{"compound": "Pb4GeSn3", "space_group": "P2", "method": "WC", "remark": "doubtful: it includes the strain energy of another functional's geometry", "E_f [eV per atom]": 0.21}